Relaxed structures from a DFT study of HCOOH adsorbed on Rh(111) precovered with 9.9 F per nm²

They can include metastable forms and reference structures, such as a clean host or a free molecule. Learned potentials proposed many of the starting structures, and made any amorphous part.

A slab (CF10H2O2Rh64), relaxed in rev-vdW-DF2 with the first 32 atoms held:
79
Lattice="10.7803 0 0 -5.3901 9.336 0 0 0 25" pbc="T T F"
Rh 0 1.556 6
Rh 2.695 1.556 6
Rh 5.39 1.556 6
Rh 8.085 1.556 6
Rh -1.347 3.89 6
Rh 1.347 3.89 6
Rh 4.043 3.89 6
Rh 6.738 3.89 6
Rh -2.695 6.224 6
Rh 0 6.224 6
Rh 2.695 6.224 6
Rh 5.39 6.224 6
Rh -4.043 8.558 6
Rh -1.348 8.558 6
Rh 1.348 8.558 6
Rh 4.043 8.558 6
Rh 1.347 0.778 8.2
Rh 4.043 0.778 8.2
Rh 6.738 0.778 8.2
Rh 9.433 0.778 8.2
Rh 0 3.112 8.2
Rh 2.695 3.112 8.2
Rh 5.39 3.112 8.2
Rh 8.085 3.112 8.2
Rh -1.347 5.446 8.2
Rh 1.347 5.446 8.2
Rh 4.043 5.446 8.2
Rh 6.738 5.446 8.2
Rh -2.695 7.78 8.2
Rh 0 7.78 8.2
Rh 2.695 7.78 8.2
Rh 5.39 7.78 8.2
Rh 1.356 7.006 10.341
Rh 5.39 0 10.351
Rh 1.364 2.343 10.407
Rh 4.042 2.329 10.417
Rh 6.711 2.347 10.376
Rh 9.428 2.311 10.387
Rh -2.688 4.68 10.402
Rh -0.002 4.687 10.366
Rh 2.703 4.684 10.388
Rh 5.395 4.672 10.402
Rh -4.05 7.018 10.39
Rh -1.328 7.006 10.394
Rh 4.054 6.988 10.358
Rh -2.685 9.329 10.369
Rh 2.683 9.324 10.363
Rh 0.009 0.004 10.453
Rh 2.687 1.609 12.533
Rh 8.066 1.551 12.507
Rh -1.372 3.889 12.514
Rh 1.356 3.902 12.507
Rh 6.753 3.911 12.531
Rh -2.688 6.197 12.534
Rh 2.726 6.233 12.511
Rh 5.387 6.207 12.536
Rh 4.03 8.538 12.539
Rh -1.352 8.568 12.495
Rh 1.345 8.559 12.473
Rh -0.104 1.57 12.581
Rh 5.424 1.607 12.56
Rh 4.046 3.903 12.598
Rh -0.009 6.179 12.558
Rh -4.071 8.508 12.574
F 1.244 0.792 14.099
F 4.015 0.984 14.123
F 3.007 7.677 14.145
F 0.035 7.811 14.079
F 6.927 1.217 14.184
F -0.752 2.854 14.207
F 0.987 5.118 14.169
F -2.959 7.453 14.16
F 7.043 3.998 14.496
F 5.316 6.237 14.456
O 3.547 3.85 14.606
H 5.936 3.874 15.4
C 4.01 3.777 15.769
O 5.23 3.76 16.15
H 3.275 3.714 16.587

A slab (CF10H2O2Rh64), relaxed in rev-vdW-DF2 with the first 32 atoms held:
79
Lattice="10.7803 0 0 -5.3901 9.336 0 0 0 25" pbc="T T F"
Rh 0 1.556 6
Rh 2.695 1.556 6
Rh 5.39 1.556 6
Rh 8.085 1.556 6
Rh -1.347 3.89 6
Rh 1.347 3.89 6
Rh 4.043 3.89 6
Rh 6.738 3.89 6
Rh -2.695 6.224 6
Rh 0 6.224 6
Rh 2.695 6.224 6
Rh 5.39 6.224 6
Rh -4.043 8.558 6
Rh -1.348 8.558 6
Rh 1.348 8.558 6
Rh 4.043 8.558 6
Rh 1.347 0.778 8.2
Rh 4.043 0.778 8.2
Rh 6.738 0.778 8.2
Rh 9.433 0.778 8.2
Rh 0 3.112 8.2
Rh 2.695 3.112 8.2
Rh 5.39 3.112 8.2
Rh 8.085 3.112 8.2
Rh -1.347 5.446 8.2
Rh 1.347 5.446 8.2
Rh 4.043 5.446 8.2
Rh 6.738 5.446 8.2
Rh -2.695 7.78 8.2
Rh 0 7.78 8.2
Rh 2.695 7.78 8.2
Rh 5.39 7.78 8.2
Rh 2.686 0.003 10.34
Rh 8.082 0.001 10.331
Rh -0.001 4.663 10.335
Rh 10.775 -0.001 10.435
Rh 1.369 2.337 10.408
Rh 4.046 2.307 10.419
Rh 6.708 2.344 10.372
Rh 9.429 2.336 10.414
Rh -2.681 4.682 10.402
Rh 2.701 4.661 10.355
Rh 5.383 4.669 10.404
Rh -4.046 7.01 10.42
Rh -1.339 7.024 10.388
Rh 1.333 6.991 10.37
Rh 4.032 6.982 10.383
Rh -0.004 9.318 10.406
Rh 2.695 1.583 12.533
Rh 5.444 1.598 12.548
Rh 8.062 1.557 12.507
Rh -1.362 3.856 12.541
Rh 1.367 3.897 12.501
Rh 6.731 3.912 12.53
Rh -2.728 6.201 12.518
Rh 2.707 6.189 12.495
Rh 0.006 6.253 12.512
Rh -4.104 8.544 12.546
Rh 1.367 8.536 12.509
Rh 4.012 8.551 12.538
Rh -0.081 1.56 12.564
Rh 4.051 3.885 12.591
Rh 5.363 6.223 12.553
Rh -1.321 8.551 12.552
F 1.299 0.825 14.101
F 4.091 0.798 14.112
F 1.486 5.364 14.105
F -1.302 5.5 14.076
F -2.776 7.755 14.084
F 6.87 1.347 14.188
F -0.637 2.773 14.219
F 2.735 8.203 14.158
F 7 4.069 14.493
F 5.206 6.317 14.472
O 3.569 3.674 14.598
H 5.932 3.893 15.412
C 4.021 3.623 15.766
O 5.231 3.728 16.163
H 3.286 3.464 16.572

A slab (CF10H2O2Rh64), relaxed in rev-vdW-DF2 with the first 32 atoms held:
79
Lattice="10.7803 0 0 -5.3901 9.336 0 0 0 25" pbc="T T F"
Rh 0 1.556 6
Rh 2.695 1.556 6
Rh 5.39 1.556 6
Rh 8.085 1.556 6
Rh -1.347 3.89 6
Rh 1.347 3.89 6
Rh 4.043 3.89 6
Rh 6.738 3.89 6
Rh -2.695 6.224 6
Rh 0 6.224 6
Rh 2.695 6.224 6
Rh 5.39 6.224 6
Rh -4.043 8.558 6
Rh -1.348 8.558 6
Rh 1.348 8.558 6
Rh 4.043 8.558 6
Rh 1.347 0.778 8.2
Rh 4.043 0.778 8.2
Rh 6.738 0.778 8.2
Rh 9.433 0.778 8.2
Rh 0 3.112 8.2
Rh 2.695 3.112 8.2
Rh 5.39 3.112 8.2
Rh 8.085 3.112 8.2
Rh -1.347 5.446 8.2
Rh 1.347 5.446 8.2
Rh 4.043 5.446 8.2
Rh 6.738 5.446 8.2
Rh -2.695 7.78 8.2
Rh 0 7.78 8.2
Rh 2.695 7.78 8.2
Rh 5.39 7.78 8.2
Rh 0.002 4.661 10.346
Rh 5.391 -0.001 10.37
Rh 1.366 2.329 10.404
Rh 4.057 2.327 10.418
Rh 9.418 2.339 10.399
Rh 6.727 2.36 10.352
Rh -2.677 4.683 10.424
Rh 2.705 4.655 10.361
Rh 5.391 4.666 10.407
Rh -1.347 6.997 10.361
Rh 1.334 6.995 10.366
Rh 4.039 6.984 10.39
Rh 6.736 6.984 10.391
Rh -5.388 9.332 10.426
Rh -2.683 9.334 10.395
Rh 2.684 9.331 10.361
Rh -0.008 1.524 12.545
Rh 5.407 1.583 12.537
Rh 8.056 1.566 12.516
Rh 1.38 3.877 12.505
Rh 6.738 3.903 12.534
Rh -0.003 6.222 12.479
Rh 2.71 6.203 12.503
Rh 5.358 6.224 12.549
Rh -4.08 8.579 12.537
Rh -1.329 8.596 12.521
Rh 1.365 8.558 12.521
Rh 4.032 8.567 12.534
Rh 2.704 1.544 12.558
Rh -1.346 3.818 12.565
Rh 4.059 3.875 12.595
Rh -2.759 6.252 12.573
F -1.386 5.422 14.057
F 1.454 5.411 14.082
F -0.106 8.171 14.143
F 6.717 1.333 14.166
F -0.432 2.634 14.216
F -3.142 7.699 14.157
F 2.99 8.27 14.223
F 2.701 1.349 14.476
F 7.007 3.997 14.492
F 5.233 6.28 14.462
O 3.611 3.925 14.601
H 5.95 3.662 15.41
C 4.031 3.683 15.754
O 5.238 3.498 16.142
H 3.278 3.624 16.554

A slab (CF10H2O2Rh64), relaxed in rev-vdW-DF2 with the first 32 atoms held:
79
Lattice="10.7803 0 0 -5.3901 9.336 0 0 0 25" pbc="T T F"
Rh 0 1.556 6
Rh 2.695 1.556 6
Rh 5.39 1.556 6
Rh 8.085 1.556 6
Rh -1.347 3.89 6
Rh 1.347 3.89 6
Rh 4.043 3.89 6
Rh 6.738 3.89 6
Rh -2.695 6.224 6
Rh 0 6.224 6
Rh 2.695 6.224 6
Rh 5.39 6.224 6
Rh -4.043 8.558 6
Rh -1.348 8.558 6
Rh 1.348 8.558 6
Rh 4.043 8.558 6
Rh 1.347 0.778 8.2
Rh 4.043 0.778 8.2
Rh 6.738 0.778 8.2
Rh 9.433 0.778 8.2
Rh 0 3.112 8.2
Rh 2.695 3.112 8.2
Rh 5.39 3.112 8.2
Rh 8.085 3.112 8.2
Rh -1.347 5.446 8.2
Rh 1.347 5.446 8.2
Rh 4.043 5.446 8.2
Rh 6.738 5.446 8.2
Rh -2.695 7.78 8.2
Rh 0 7.78 8.2
Rh 2.695 7.78 8.2
Rh 5.39 7.78 8.2
Rh 10.775 0.001 10.345
Rh 9.427 2.337 10.338
Rh -1.354 7.002 10.348
Rh 1.358 7.002 10.347
Rh 5.388 0.003 10.353
Rh 1.327 2.327 10.395
Rh 4.014 2.328 10.402
Rh 6.735 2.312 10.372
Rh -2.683 4.673 10.381
Rh 0.008 4.679 10.399
Rh 2.677 4.657 10.399
Rh 5.387 4.658 10.423
Rh 4.042 7.008 10.401
Rh 6.724 7.012 10.407
Rh -2.702 9.331 10.422
Rh 2.694 9.335 10.437
Rh 5.388 1.541 12.536
Rh -0.025 1.552 12.488
Rh 8.04 1.562 12.548
Rh -1.333 3.93 12.518
Rh 4.064 3.883 12.53
Rh 6.763 3.864 12.489
Rh -2.692 6.216 12.543
Rh -0.006 6.239 12.506
Rh 2.686 6.235 12.527
Rh -1.334 8.543 12.503
Rh 4.005 8.545 12.543
Rh 1.349 8.556 12.533
Rh 2.71 1.508 12.565
Rh 1.297 3.939 12.579
Rh 5.414 6.153 12.558
Rh -4.001 8.552 12.562
F 9.556 0.929 14.114
F 2.693 3.157 14.09
F -0.016 7.803 14.086
F 5.34 7.755 14.091
F 2.038 0.375 14.225
F 7.644 3.114 14.189
F -0.104 3.869 14.216
O 5.061 4.906 14.412
F 2.555 6.302 14.445
F 5.252 1.533 14.456
F -2.71 6.313 14.535
H 7.057 5.765 15.476
C 5.393 4.781 15.616
O 6.433 5.302 16.157
H 4.759 4.181 16.286

A slab (CF10H2O2Rh64), relaxed in rev-vdW-DF2 with the first 32 atoms held:
79
Lattice="10.7803 0 0 -5.3901 9.336 0 0 0 25" pbc="T T F"
Rh 0 1.556 6
Rh 2.695 1.556 6
Rh 5.39 1.556 6
Rh 8.085 1.556 6
Rh -1.347 3.89 6
Rh 1.347 3.89 6
Rh 4.043 3.89 6
Rh 6.738 3.89 6
Rh -2.695 6.224 6
Rh 0 6.224 6
Rh 2.695 6.224 6
Rh 5.39 6.224 6
Rh -4.043 8.558 6
Rh -1.348 8.558 6
Rh 1.348 8.558 6
Rh 4.043 8.558 6
Rh 1.347 0.778 8.2
Rh 4.043 0.778 8.2
Rh 6.738 0.778 8.2
Rh 9.433 0.778 8.2
Rh 0 3.112 8.2
Rh 2.695 3.112 8.2
Rh 5.39 3.112 8.2
Rh 8.085 3.112 8.2
Rh -1.347 5.446 8.2
Rh 1.347 5.446 8.2
Rh 4.043 5.446 8.2
Rh 6.738 5.446 8.2
Rh -2.695 7.78 8.2
Rh 0 7.78 8.2
Rh 2.695 7.78 8.2
Rh 5.39 7.78 8.2
Rh 4.047 7.011 10.337
Rh 2.705 0.003 10.437
Rh 8.095 0.003 10.394
Rh 10.764 0.005 10.382
Rh 1.338 2.324 10.374
Rh 6.737 2.331 10.41
Rh 9.423 2.343 10.411
Rh 4.043 2.357 10.362
Rh 0 4.669 10.411
Rh 2.687 4.692 10.366
Rh 5.388 4.678 10.389
Rh 8.086 4.657 10.409
Rh -1.363 7.002 10.381
Rh 1.361 6.987 10.367
Rh 6.731 6.986 10.379
Rh 0.021 9.325 10.368
Rh -0.002 1.555 12.54
Rh 2.661 1.558 12.534
Rh 5.384 1.552 12.509
Rh 1.324 3.899 12.518
Rh 4.056 3.875 12.498
Rh 6.729 3.872 12.547
Rh -2.705 6.214 12.538
Rh -0.003 6.201 12.525
Rh 2.664 6.212 12.538
Rh 5.415 6.216 12.52
Rh -1.362 8.519 12.547
Rh -4.03 8.562 12.528
Rh 1.342 8.581 12.503
Rh 4.049 8.592 12.531
Rh 8.069 1.565 12.556
Rh -1.353 3.898 12.592
F 4.283 0.892 14.142
F 2.382 3.062 14.125
F 4.02 5.394 14.081
F 2.6 7.838 14.09
F 5.556 7.904 14.106
F -0.248 7.47 14.152
F 0.079 1.429 14.449
F 7.965 1.436 14.465
F 6.44 3.849 14.502
F -2.798 6.298 14.456
O -0.835 4.088 14.58
H 7.596 3.786 15.407
C -1.269 3.969 15.752
O 8.311 3.799 16.149
H -0.523 4.024 16.56
